Relaxed structures from a DFT study of interstitial Co at the 90° Shockley partial in Si (Fd-3m)

They can include metastable forms and reference structures, such as a clean host or a free molecule. Learned potentials proposed many of the starting structures, and made any amorphous part.

The defect in the dipole's cell (CoSi576, charge -1), relaxed in r2SCAN:
577
Lattice="18.8433 -18.9121 -0.0004 21.0148 18.9121 -0.0003 0 0 15.3992" pbc="T T T"
Si 16.461 -12.986 0.043
Si 23.083 -12.993 0.045
Si 18.675 -12.199 0.038
Si 25.254 -12.159 0.039
Si 11.931 -9.853 0.029
Si 7.473 -6.66 0.05
Si 9.704 -5.79 0.045
Si 31.715 -2.844 0.04
Si 30.749 3.369 0.045
Si 30.724 5.786 0.033
Si 32.953 6.661 0.043
Si 26.255 9.051 0.002
Si 28.494 9.853 0.03
Si 15.161 12.181 0.027
Si 21.751 12.211 0.035
Si 17.337 13.009 0.034
Si 23.967 12.997 0.046
Si 21.009 -16.152 0.097
Si 16.562 -15.345 0.082
Si 9.694 -3.373 0.067
Si 5.066 -2.749 0.105
Si 35.369 2.764 0.09
Si 8.648 2.898 0.129
Si 4.341 3.567 0.1
Si 17.237 15.362 0.083
Si 23.869 15.357 0.087
Si 19.417 16.164 0.088
Si 37.972 -0.387 0.167
Si 2.484 0.402 0.186
Si 35.728 0.412 0.217
Si 31.452 -0.524 0.287
Si 4.74 -0.393 0.257
Si 9.091 0.619 0.532
Si 11.36 0.63 1.425
Si 15.741 -0.396 1.695
Si 24.65 0.4 1.73
Si 26.452 -3.567 1.823
Si 13.146 -3.474 1.825
Si 19.896 -3.541 1.835
Si 28.652 -2.828 1.829
Si 15.447 -2.741 1.822
Si 22.13 -2.736 1.83
Si 29.143 -0.502 1.757
Si 22.395 -0.385 1.775
Si 18.002 0.396 1.762
Si 18.284 2.745 1.82
Si 24.975 2.744 1.834
Si 11.776 2.912 1.785
Si 20.521 3.549 1.835
Si 27.283 3.468 1.831
Si 13.991 3.597 1.805
Si 14.053 5.936 1.845
Si 15.293 -9.841 1.927
Si 21.948 -9.842 1.92
Si 28.518 -9.796 1.87
Si 17.524 -9.056 1.918
Si 24.143 -9.032 1.912
Si 30.739 -6.799 1.88
Si 17.557 -6.692 1.878
Si 24.167 -6.688 1.875
Si 13.082 -5.855 1.879
Si 19.789 -5.9 1.872
Si 26.37 -5.908 1.859
Si 32.898 -5.939 1.942
Si 20.63 5.909 1.87
Si 27.339 5.85 1.884
Si 16.258 6.708 1.866
Si 22.865 6.698 1.881
Si 9.686 6.8 1.863
Si 16.278 9.054 1.903
Si 22.897 9.061 1.918
Si 11.906 9.8 1.873
Si 25.13 9.844 1.931
Si 18.475 9.857 1.914
Si 17.698 -16.141 2.015
Si 19.894 -15.349 2.014
Si 13.091 -13.026 1.974
Si 19.788 -12.993 1.969
Si 15.317 -12.213 1.962
Si 21.985 -12.197 1.964
Si 10.813 -9.03 1.955
Si 10.825 -6.624 1.958
Si 6.317 -5.889 1.98
Si 32.8 -3.595 1.981
Si 6.244 -3.516 2.017
Si 34.955 -2.742 1.997
Si 8.465 -2.65 2.028
Si 31.95 2.652 2.006
Si 5.44 2.768 2.036
Si 34.177 3.512 2.004
Si 7.568 3.661 2.041
Si 7.508 5.993 1.97
Si 29.598 6.618 1.95
Si 29.609 9.025 1.954
Si 18.436 12.212 1.953
Si 25.105 12.215 1.965
Si 20.636 13.004 1.964
Si 20.531 15.36 2.006
Si 22.729 16.151 2.019
Si 1.415 -0.4 2.105
Si 34.611 -0.388 2.135
Si 39.024 0.41 2.095
Si 5.808 0.421 2.206
Si 32.293 0.303 2.276
Si 8.088 -0.312 2.39
Si 12.374 -0.304 3.421
Si 27.893 0.334 3.54
Si 14.667 0.406 3.595
Si 29.649 -3.748 3.737
Si 25.409 -2.746 3.74
Si 12.023 -2.646 3.741
Si 19.073 -0.399 3.697
Si 25.65 -0.396 3.671
Si 21.326 0.408 3.708
Si 14.997 2.749 3.722
Si 17.22 3.54 3.748
Si 10.774 3.76 3.736
Si 18.637 -9.843 3.848
Si 25.224 -9.824 3.841
Si 14.165 -9.052 3.848
Si 20.85 -9.049 3.84
Si 27.419 -9.047 3.797
Si 14.195 -6.67 3.808
Si 20.88 -6.691 3.802
Si 27.419 -6.728 3.782
Si 29.636 -6.051 3.783
Si 16.449 -5.903 3.798
Si 23.092 -5.888 3.795
Si 16.548 -3.54 3.754
Si 23.192 -3.533 3.76
Si 18.809 -2.751 3.756
Si 28.366 2.66 3.773
Si 21.607 2.759 3.758
Si 23.871 3.545 3.763
Si 17.323 5.898 3.785
Si 23.971 5.908 3.803
Si 10.78 6.065 3.776
Si 13 6.738 3.776
Si 19.539 6.7 3.799
Si 26.228 6.669 3.815
Si 13.002 9.057 3.798
Si 19.569 9.059 3.834
Si 21.785 9.85 3.847
Si 15.191 9.853 3.826
Si 21.01 -16.152 3.947
Si 16.554 -15.351 3.931
Si 16.455 -12.991 3.892
Si 23.084 -12.992 3.895
Si 18.67 -12.203 3.887
Si 25.255 -12.157 3.888
Si 11.927 -9.857 3.879
Si 7.474 -6.661 3.899
Si 9.704 -5.79 3.895
Si 9.694 -3.374 3.916
Si 31.76 -2.862 3.946
Si 35.359 2.755 3.939
Si 30.711 3.362 3.902
Si 4.342 3.568 3.95
Si 30.711 5.781 3.889
Si 32.943 6.654 3.892
Si 26.255 9.051 3.851
Si 28.494 9.852 3.879
Si 15.154 12.193 3.862
Si 21.752 12.21 3.883
Si 17.333 13.009 3.879
Si 23.968 12.996 3.895
Si 17.219 15.361 3.915
Si 23.87 15.356 3.935
Si 19.403 16.162 3.931
Si 5.066 -2.75 3.954
Si 37.934 -0.392 4.016
Si 2.488 0.403 4.034
Si 8.648 2.898 3.979
Si 4.743 -0.393 4.106
Si 35.672 0.399 4.06
Si 31.243 -0.589 4.247
Si 9.093 0.619 4.381
Si 29.012 -0.601 5.326
Si 11.361 0.63 5.275
Si 15.742 -0.396 5.547
Si 28.643 -2.897 5.643
Si 22.377 -0.383 5.644
Si 18.003 0.396 5.617
Si 24.621 0.41 5.615
Si 11.777 2.911 5.635
Si 28.52 -9.794 5.719
Si 30.734 -6.783 5.715
Si 17.556 -6.693 5.728
Si 24.161 -6.692 5.724
Si 13.082 -5.856 5.729
Si 19.788 -5.9 5.723
Si 26.366 -5.921 5.704
Si 26.428 -3.584 5.67
Si 13.146 -3.474 5.674
Si 19.895 -3.541 5.687
Si 15.446 -2.741 5.672
Si 22.129 -2.736 5.684
Si 18.285 2.745 5.671
Si 24.959 2.752 5.694
Si 20.522 3.549 5.687
Si 27.261 3.487 5.704
Si 13.992 3.596 5.656
Si 14.054 5.934 5.696
Si 20.63 5.909 5.721
Si 27.331 5.864 5.744
Si 16.257 6.71 5.712
Si 22.865 6.698 5.733
Si 9.687 6.802 5.713
Si 16.277 9.056 5.745
Si 11.903 9.813 5.719
Si 13.088 -13.024 5.822
Si 19.787 -12.994 5.818
Si 15.315 -12.213 5.811
Si 21.984 -12.198 5.813
Si 15.292 -9.842 5.777
Si 21.946 -9.844 5.77
Si 17.523 -9.056 5.767
Si 10.812 -9.029 5.805
Si 24.141 -9.036 5.761
Si 10.825 -6.624 5.808
Si 32.909 -5.964 5.799
Si 6.317 -5.89 5.829
Si 7.509 5.994 5.819
Si 29.594 6.622 5.805
Si 29.608 9.028 5.806
Si 22.897 9.061 5.768
Si 25.13 9.842 5.781
Si 18.475 9.857 5.762
Si 18.435 12.212 5.799
Si 25.105 12.214 5.815
Si 20.635 13.004 5.811
Si 20.526 15.36 5.849
Si 17.696 -16.143 5.862
Si 19.893 -15.35 5.863
Si 32.848 -3.63 5.857
Si 6.244 -3.517 5.866
Si 34.983 -2.753 5.86
Si 8.465 -2.65 5.877
Si 1.412 -0.401 5.947
Si 39.017 0.408 5.931
Si 31.949 2.647 5.854
Si 5.441 2.769 5.885
Si 34.173 3.514 5.85
Si 7.569 3.662 5.891
Si 22.726 16.15 5.863
Si 34.595 -0.409 6.004
Si 32.29 0.294 6.139
Si 5.812 0.422 6.053
Si 8.09 -0.312 6.239
Si 12.373 -0.304 7.271
Si 28.032 0.305 7.339
Si 14.666 0.405 7.446
Si 25.739 -0.393 7.492
Si 27.422 -9.045 7.647
Si 27.423 -6.725 7.632
Si 29.641 -6.046 7.63
Si 16.449 -5.902 7.648
Si 23.097 -5.885 7.645
Si 29.64 -3.742 7.599
Si 16.547 -3.539 7.604
Si 23.202 -3.528 7.611
Si 18.807 -2.75 7.608
Si 25.424 -2.739 7.592
Si 12.023 -2.646 7.591
Si 19.071 -0.398 7.556
Si 21.322 0.41 7.575
Si 14.998 2.749 7.573
Si 28.392 2.65 7.613
Si 21.604 2.761 7.614
Si 17.219 3.542 7.598
Si 23.866 3.548 7.625
Si 10.774 3.76 7.586
Si 17.322 5.901 7.634
Si 10.78 6.065 7.625
Si 12.998 6.743 7.625
Si 19.538 6.7 7.649
Si 13 9.064 7.645
Si 16.457 -12.989 7.741
Si 23.085 -12.99 7.744
Si 18.672 -12.201 7.736
Si 25.257 -12.155 7.738
Si 11.928 -9.853 7.728
Si 18.638 -9.841 7.697
Si 25.226 -9.822 7.691
Si 14.167 -9.05 7.697
Si 20.853 -9.047 7.69
Si 7.473 -6.658 7.749
Si 14.195 -6.669 7.658
Si 20.883 -6.688 7.652
Si 9.703 -5.79 7.745
Si 30.717 5.79 7.739
Si 23.968 5.91 7.658
Si 26.224 6.674 7.675
Si 32.948 6.66 7.743
Si 19.569 9.059 7.683
Si 26.253 9.054 7.706
Si 15.197 9.84 7.677
Si 21.785 9.85 7.697
Si 28.493 9.855 7.73
Si 15.165 12.173 7.714
Si 21.751 12.21 7.732
Si 17.339 13.005 7.73
Si 23.968 12.995 7.744
Si 21.012 -16.152 7.794
Si 16.556 -15.349 7.778
Si 9.694 -3.373 7.766
Si 31.771 -2.881 7.8
Si 5.064 -2.75 7.802
Si 35.359 2.757 7.784
Si 8.648 2.898 7.828
Si 30.728 3.374 7.751
Si 4.343 3.569 7.798
Si 17.243 15.357 7.775
Si 23.867 15.355 7.783
Si 19.42 16.162 7.783
Si 37.948 -0.392 7.858
Si 2.491 0.403 7.875
Si 35.688 0.401 7.899
Si 4.745 -0.393 7.951
Si 31.317 -0.601 8.175
Si 9.091 0.62 8.231
Si 11.359 0.63 9.125
Si 29.078 -0.607 9.196
Si 15.738 -0.395 9.399
Si 26.439 -3.576 9.524
Si 13.146 -3.474 9.525
Si 19.898 -3.538 9.535
Si 28.658 -2.892 9.514
Si 15.446 -2.741 9.524
Si 22.133 -2.733 9.531
Si 22.423 -0.385 9.486
Si 17.997 0.398 9.47
Si 24.694 0.4 9.453
Si 18.282 2.748 9.522
Si 24.978 2.748 9.54
Si 11.776 2.911 9.485
Si 13.99 3.597 9.505
Si 20.52 3.551 9.541
Si 14.053 5.936 9.544
Si 15.295 -9.837 9.626
Si 21.949 -9.841 9.619
Si 28.52 -9.793 9.569
Si 17.527 -9.053 9.617
Si 24.145 -9.032 9.611
Si 30.734 -6.778 9.566
Si 17.559 -6.69 9.577
Si 24.166 -6.688 9.574
Si 32.918 -5.982 9.646
Si 13.082 -5.854 9.579
Si 19.791 -5.898 9.572
Si 26.372 -5.915 9.554
Si 27.283 3.469 9.554
Si 20.629 5.911 9.573
Si 27.341 5.852 9.593
Si 16.258 6.707 9.564
Si 22.863 6.699 9.587
Si 9.686 6.803 9.562
Si 16.279 9.051 9.599
Si 22.896 9.063 9.62
Si 11.903 9.817 9.568
Si 25.129 9.843 9.635
Si 18.476 9.856 9.613
Si 17.702 -16.14 9.709
Si 19.897 -15.347 9.71
Si 13.096 -13.015 9.672
Si 19.79 -12.991 9.667
Si 15.321 -12.207 9.661
Si 21.987 -12.195 9.662
Si 10.813 -9.027 9.655
Si 10.825 -6.622 9.658
Si 6.316 -5.889 9.679
Si 32.865 -3.654 9.701
Si 6.242 -3.516 9.716
Si 34.992 -2.758 9.709
Si 8.463 -2.65 9.727
Si 31.967 2.662 9.704
Si 5.441 2.769 9.734
Si 34.187 3.526 9.7
Si 7.568 3.663 9.74
Si 7.509 5.995 9.669
Si 29.597 6.627 9.654
Si 29.608 9.031 9.655
Si 18.439 12.21 9.65
Si 25.104 12.215 9.666
Si 20.638 13.003 9.662
Si 20.533 15.358 9.704
Si 22.731 16.15 9.716
Si 1.425 -0.399 9.79
Si 39.039 0.412 9.769
Si 34.646 -0.405 9.852
Si 5.808 0.421 9.903
Si 32.373 0.324 10.01
Si 8.087 -0.312 10.089
Si 12.37 -0.304 11.121
Si 28.112 0.278 11.266
Si 14.662 0.406 11.296
Si 25.422 -2.735 11.44
Si 12.021 -2.647 11.441
Si 19.084 -0.397 11.397
Si 25.787 -0.397 11.358
Si 21.343 0.407 11.412
Si 14.995 2.75 11.422
Si 17.217 3.543 11.449
Si 10.773 3.76 11.436
Si 18.641 -9.838 11.547
Si 25.229 -9.819 11.541
Si 14.17 -9.046 11.547
Si 20.855 -9.044 11.539
Si 27.424 -9.038 11.497
Si 14.197 -6.666 11.508
Si 20.886 -6.686 11.501
Si 27.429 -6.716 11.483
Si 29.646 -6.026 11.48
Si 16.452 -5.9 11.497
Si 23.1 -5.882 11.495
Si 29.667 -3.716 11.471
Si 16.551 -3.537 11.454
Si 23.201 -3.525 11.457
Si 18.812 -2.748 11.457
Si 28.411 2.638 11.474
Si 21.613 2.759 11.461
Si 23.878 3.541 11.472
Si 17.321 5.9 11.487
Si 23.973 5.905 11.506
Si 10.779 6.065 11.475
Si 12.998 6.742 11.473
Si 19.537 6.702 11.5
Si 26.231 6.663 11.524
Si 13 9.062 11.493
Si 19.568 9.061 11.535
Si 15.198 9.838 11.53
Si 21.784 9.851 11.548
Si 21.011 -16.15 11.645
Si 16.567 -15.342 11.627
Si 16.463 -12.983 11.59
Si 23.086 -12.989 11.594
Si 18.677 -12.197 11.586
Si 25.258 -12.153 11.588
Si 11.931 -9.848 11.578
Si 7.472 -6.659 11.599
Si 9.703 -5.79 11.595
Si 9.692 -3.373 11.616
Si 31.806 -2.878 11.632
Si 35.374 2.764 11.633
Si 30.738 3.385 11.598
Si 4.343 3.57 11.648
Si 30.722 5.797 11.586
Si 32.954 6.666 11.593
Si 26.256 9.047 11.555
Si 28.493 9.854 11.581
Si 15.167 12.171 11.57
Si 21.751 12.212 11.584
Si 17.341 13.003 11.581
Si 23.967 12.997 11.595
Si 17.238 15.354 11.631
Si 23.87 15.357 11.635
Si 19.419 16.161 11.636
Si 5.066 -2.749 11.654
Si 37.988 -0.389 11.699
Si 2.488 0.404 11.728
Si 35.751 0.412 11.733
Si 8.647 2.898 11.678
Si 4.743 -0.392 11.803
Si 31.412 -0.589 11.994
Si 9.089 0.619 12.081
Si 11.357 0.63 12.975
Si 29.238 -0.618 13.102
Si 15.74 -0.395 13.244
Si 22.427 -0.384 13.331
Si 18.002 0.397 13.311
Si 24.699 0.395 13.301
Si 11.775 2.911 13.335
Si 28.519 -9.792 13.419
Si 30.739 -6.783 13.405
Si 17.562 -6.687 13.427
Si 24.165 -6.691 13.424
Si 13.083 -5.855 13.428
Si 19.794 -5.896 13.422
Si 26.367 -5.913 13.402
Si 26.425 -3.576 13.37
Si 13.146 -3.474 13.374
Si 19.903 -3.537 13.385
Si 28.635 -2.903 13.372
Si 15.446 -2.741 13.371
Si 22.14 -2.732 13.382
Si 18.284 2.746 13.37
Si 24.986 2.741 13.391
Si 27.295 3.452 13.413
Si 13.989 3.597 13.355
Si 20.522 3.55 13.386
Si 27.343 5.841 13.446
Si 14.052 5.936 13.394
Si 20.63 5.91 13.42
Si 16.257 6.709 13.416
Si 22.864 6.698 13.432
Si 9.686 6.803 13.412
Si 11.904 9.812 13.417
Si 13.107 -13.002 13.521
Si 19.789 -12.992 13.518
Si 15.33 -12.198 13.511
Si 21.986 -12.196 13.513
Si 15.3 -9.831 13.476
Si 21.948 -9.842 13.469
Si 10.814 -9.029 13.505
Si 17.53 -9.049 13.467
Si 24.142 -9.035 13.461
Si 10.825 -6.623 13.508
Si 32.918 -5.976 13.5
Si 6.316 -5.889 13.529
Si 31.994 2.688 13.536
Si 34.206 3.545 13.549
Si 7.508 5.994 13.519
Si 29.598 6.623 13.504
Si 29.609 9.028 13.505
Si 16.278 9.054 13.454
Si 22.897 9.062 13.468
Si 25.13 9.844 13.481
Si 18.475 9.857 13.465
Si 18.437 12.212 13.504
Si 25.104 12.215 13.515
Si 20.636 13.004 13.514
Si 17.701 -16.14 13.562
Si 19.896 -15.348 13.562
Si 32.843 -3.648 13.555
Si 6.243 -3.516 13.567
Si 34.984 -2.756 13.565
Si 8.464 -2.65 13.578
Si 1.422 -0.398 13.647
Si 39.035 0.413 13.634
Si 5.439 2.769 13.585
Si 7.567 3.662 13.59
Si 20.533 15.36 13.556
Si 22.731 16.152 13.567
Si 34.731 -0.396 13.679
Si 5.806 0.421 13.755
Si 32.509 0.376 13.78
Si 8.085 -0.312 13.94
Si 12.372 -0.304 14.97
Si 28.075 0.254 15.13
Si 14.666 0.406 15.144
Co 29.559 -1.567 15.203
Si 19.077 -0.398 15.242
Si 25.775 -0.4 15.215
Si 27.416 -9.052 15.348
Si 27.405 -6.733 15.334
Si 29.638 -6.108 15.341
Si 16.451 -5.901 15.347
Si 23.099 -5.884 15.345
Si 29.582 -3.831 15.33
Si 16.549 -3.539 15.303
Si 23.205 -3.528 15.311
Si 18.81 -2.75 15.304
Si 25.425 -2.738 15.296
Si 12.023 -2.647 15.291
Si 21.331 0.408 15.251
Si 28.435 2.602 15.322
Si 14.997 2.75 15.271
Si 21.609 2.759 15.307
Si 17.219 3.542 15.297
Si 23.874 3.543 15.314
Si 10.773 3.761 15.286
Si 17.322 5.899 15.336
Si 10.779 6.066 15.325
Si 12.999 6.742 15.323
Si 19.538 6.701 15.349
Si 13.002 9.062 15.344
Si 18.641 -9.839 15.397
Si 25.221 -9.826 15.391
Si 14.169 -9.048 15.397
Si 20.854 -9.046 15.39
Si 14.196 -6.668 15.358
Si 20.885 -6.687 15.352
Si 23.972 5.906 15.352
Si 26.228 6.67 15.366
Si 19.569 9.06 15.385
Si 15.196 9.846 15.383
Si 21.785 9.851 15.397
